- α-cristobalite SiO2(101) surface with 4.9 single silanol groups per nm², band of the Ru-O stretch of OH bonded to Ru (mixed with the Ru-O stretch of O bonded to Ru and Si; one mode per cell) at the reacting site after the step O-Ru(C5H5)* + H2O + H2O → O-Ru(OH)* + CpH + H2O (earlier: RuCp2 binds at O-H and loses Cp as CpH), 1.6 nm² cell: rev-vdW-DF2 (remark: such values missed their lab check in r2SCAN+rVV10; the product may have lower forms; less sure, as it couples to atoms that were held) vibrational frequency in the harmonic approximation 604 cm⁻¹